compound; symmetry; functional; calculated smallest valence-to-conduction band separation at the same k-point [eV]; measured
monoclinic GaTe; -; PBE+D3; 0.80; band gap 1.8 eV (layered, 0 K)
orthorhombic La4FeSb2S10; Pbcm; HSE06+D3; 2.01; -
monoclinic Pb3Bi(PO4)3; Cc; DFT (PBE); 3.72; -
chalcopyrite ZnGeP2; -; SCAN; 1.59; smallest direct gap 2.37 eV (chalcopyrite, 300 K, A transition, pseudodirect material)